Simulation summary

Crystal & Space group & Case & Theory & Remark & Pairing energy (Fermi level at the host's own trapped hole's level, energy released on pairing) [eV] \\
\hline
monoclinic HfO2 & P21/c & La on Hf's site next to S on O's site & DFT-HSE06 & the host may rearrange around La_Hf–S_O(+7); La_Hf–S_O(+7) may not be converged; the host may rearrange around La_Hf(+2); S_O(+8) may not be converged; a level of La_Hf–S_O may be missing & 0.38 \\